| Compound | Symmetry | Method | Volume [Å³/atom] |
|---|---|---|---|
| LiV2F7 | C2221 | r²SCAN+rVV10 | 10.9 |
| PtSnSb2 | Immm | DFT (PBE) | 27.0 |
| La3Bi5O8Te4 | Cm | r²SCAN+D4 | 20.9 |
| K2GeO2S | C2/m | r2SCAN meta-GGA | 21.6 |
| ScRe | Pm-3m | r2SCAN meta-GGA | 17.0 |
| CsFePdF6 | Imma | r²SCAN+U | 16.8 |
| Li2MgF4 | P4122 | r²SCAN0 | 9.8 |
| LaMo2Al4 | I4/mmm | r2SCAN meta-GGA | 18.1 |
| AgScSe2 | P21/m | r2SCAN meta-GGA | 26.2 |
| TlLa2CuO6 | R-3 | r2SCAN meta-GGA | 13.4 |
| Ba4CoFe3O11 | P4/mmm | r2SCAN meta-GGA | 13.1 |
| LaVF6 | R-3 | r²SCAN+rVV10 | 11.7 |